At the PBEsol level, perovskite BaTiO3 with 2 Pb for Ba in 8 formula units (one quasi-random cell, stress-free) (remark: not checked against measurements) shows an energy relative to 0.75 perovskite BaTiO3 + 0.25 perovskite PbTiO3 of 12.7 meV per formula unit.